Computed values

Within r2SCAN+rVV10, ordered K0.5Na0.5BeF3 (P-1) is found to have a lowest zone-centre optical mode frequency of 49 cm⁻¹ and a highest zone-centre vibrational frequency including the LO shift of 1018 cm⁻¹.
AuPO4 (Ibam) was studied in r2SCAN+rVV10, where its lowest zone-centre optical mode frequency equals 89 cm⁻¹ and its highest zone-centre vibrational frequency including the LO shift equals 1118 cm⁻¹.
YScCl3 (C2/m) was studied in r2SCAN+rVV10, where its lowest zone-centre optical mode frequency equals 93 cm⁻¹ and its highest zone-centre vibrational frequency including the LO shift equals 297 cm⁻¹.
Within r2SCAN+rVV10, CdSiP2 (Pna21) is found to have a lowest zone-centre optical mode frequency of 58 cm⁻¹ and a highest zone-centre vibrational frequency including the LO shift of 521 cm⁻¹.
Li2MgBr4 (I-42m) was studied in r2SCAN+rVV10, where its lowest zone-centre optical mode frequency equals 56 cm⁻¹, its highest zone-centre vibrational frequency including the LO shift equals 385 cm⁻¹ and its mean wavenumber of the polar vibrational modes equals 210 cm⁻¹.
AgScP2S6 (P-31c) was studied in r2SCAN+rVV10, where its lowest zone-centre optical mode frequency equals 27 cm⁻¹, its highest zone-centre vibrational frequency including the LO shift equals 599 cm⁻¹ and its lowest principal value of static ε_r equals 5.39.
Within r2SCAN+rVV10, CaI3(SCN) (P-1) is found to have a lowest zone-centre optical mode frequency of 18 cm⁻¹ and a highest zone-centre vibrational frequency including the LO shift of 2178 cm⁻¹.
HgAl2Te4 (I-4) was studied in r2SCAN+rVV10, where its lowest zone-centre optical mode frequency equals 42 cm⁻¹ and its highest zone-centre vibrational frequency including the LO shift equals 337 cm⁻¹.
Within r2SCAN+rVV10, CsScTe2 (P63/mmc) is found to have a lowest zone-centre optical mode frequency of 33 cm⁻¹ and a highest zone-centre vibrational frequency including the LO shift of 248 cm⁻¹.
Within r²SCAN, Pd4PtZnSe (P4/mmm) is found to have a lowest zone-centre optical mode frequency of 84 cm⁻¹ and a highest zone-centre vibrational wavenumber excluding the longitudinal-optical (LO) shift of 217 cm⁻¹.
Within r2SCAN+rVV10, ThOTe (P4/nmm) is found to have a lowest zone-centre optical mode frequency of 84 cm⁻¹, a highest zone-centre vibrational frequency including the LO shift of 531 cm⁻¹, a lowest polar phonon frequency of 109 cm⁻¹ and a static birefringence Δn(0) of 0.22.
NaPF6 (R-3) was studied in r2SCAN+rVV10, where its lowest zone-centre optical mode frequency equals -17 cm⁻¹ and its highest zone-centre vibrational frequency including the LO shift equals 915 cm⁻¹.
Rb2SeI2Br4 (I4/m) was studied in r2SCAN+rVV10, where its lowest zone-centre optical mode frequency equals 14 cm⁻¹ and its highest zone-centre vibrational frequency including the LO shift equals 238 cm⁻¹.
Within r2SCAN+rVV10, KLuF4 (Cmcm) is found to have a lowest zone-centre optical mode frequency of 6 cm⁻¹ and a highest zone-centre vibrational frequency including the LO shift of 567 cm⁻¹.
PbI2 (Pmmn) was studied in r2SCAN+rVV10, where its lowest zone-centre optical mode frequency equals 23 cm⁻¹, its highest zone-centre vibrational frequency including the LO shift equals 128 cm⁻¹ and its lowest principal value of static ε_r equals 7.29.
Be4O(SO4)3 (F-43c) was studied in r2SCAN+rVV10, where its lowest zone-centre optical mode frequency equals 62 cm⁻¹ and its highest zone-centre vibrational frequency including the LO shift equals 1276 cm⁻¹.
Within r2SCAN+rVV10, CaCuSbAs (P4/nmm) is found to have a lowest zone-centre optical mode frequency of -37 cm⁻¹ and a highest zone-centre vibrational wavenumber excluding the longitudinal-optical (LO) shift of 206 cm⁻¹.
Within r2SCAN+rVV10, BiSbS2I2 (Pmn21) is found to have a lowest zone-centre optical mode frequency of 27 cm⁻¹, a highest zone-centre vibrational frequency including the LO shift of 328 cm⁻¹ and a mean wavenumber of the polar vibrational modes of 36 cm⁻¹.
Within r2SCAN+rVV10, Ag2GeS3 (Cmc21) is found to have a lowest zone-centre optical mode frequency of 23 cm⁻¹ and a highest zone-centre vibrational frequency including the LO shift of 444 cm⁻¹.
Ba2ZnSi2O7 (C2/c) was studied in r2SCAN+rVV10, where its lowest zone-centre optical mode frequency equals 75 cm⁻¹ and its highest zone-centre vibrational frequency including the LO shift equals 1055 cm⁻¹.
KTa(PO4)2 (C2/m) was studied in r2SCAN+rVV10, where its lowest zone-centre optical mode frequency equals 68 cm⁻¹ and its highest zone-centre vibrational frequency including the LO shift equals 1303 cm⁻¹.
Within r2SCAN+rVV10, Th(CN2)2 (I4/mcm) is found to have a lowest zone-centre optical mode frequency of 96 cm⁻¹ and a highest zone-centre vibrational frequency including the LO shift of 2257 cm⁻¹.
Within r2SCAN+rVV10, Al2SeS4 (I4/m) is found to have a lowest zone-centre optical mode frequency of 115 cm⁻¹ and a highest zone-centre vibrational frequency including the LO shift of 512 cm⁻¹.
SbSeBr (Pnma) was studied in r2SCAN+rVV10, where its lowest zone-centre optical mode frequency equals 22 cm⁻¹, its highest zone-centre vibrational frequency including the LO shift equals 225 cm⁻¹ and its mean wavenumber of the polar vibrational modes equals 42 cm⁻¹.
Within r2SCAN+rVV10, Rb6HgS4 (P63mc) is found to have a lowest zone-centre optical mode frequency of 42 cm⁻¹, a highest zone-centre vibrational frequency including the LO shift of 250 cm⁻¹ and a mean wavenumber of the polar vibrational modes of 132 cm⁻¹.
Within r2SCAN+rVV10, zinc blende CuCl is found to have a lowest zone-centre optical mode frequency of 167 cm⁻¹, a highest zone-centre vibrational frequency including the LO shift of 202 cm⁻¹ and a mean wavenumber of the polar vibrational modes of 167 cm⁻¹.
Nd3AgSiSe7 (P63) was studied in r2SCAN+rVV10, where its lowest zone-centre optical mode frequency equals 35 cm⁻¹, its highest zone-centre vibrational frequency including the LO shift equals 452 cm⁻¹ and its mean wavenumber of the polar vibrational modes equals 111 cm⁻¹.
Ta(TeO3)2Cl (R-3m) was studied in r2SCAN+rVV10, where its lowest zone-centre optical mode frequency equals -62 cm⁻¹ and its highest zone-centre vibrational frequency including the LO shift equals 1033 cm⁻¹.
wurtzite CdSe (P63mc) was studied in r2SCAN+rVV10, where its lowest zone-centre optical mode frequency equals 31 cm⁻¹ and its highest vibrational frequency equals 207 cm⁻¹.
Within r2SCAN+rVV10, LiMgSb (Pnma) is found to have a lowest zone-centre optical mode frequency of 29 cm⁻¹ and a highest zone-centre vibrational frequency including the LO shift of 319 cm⁻¹.
Within r2SCAN+rVV10, Tl2HgBr4 (P4/mmm) is found to have a lowest zone-centre optical mode frequency of 18 cm⁻¹, a highest zone-centre vibrational frequency including the LO shift of 209 cm⁻¹ and a mean wavenumber of the polar vibrational modes of 35 cm⁻¹.
Within r2SCAN+rVV10, SiNBr (Pca21) is found to have a lowest zone-centre optical mode frequency of 60 cm⁻¹.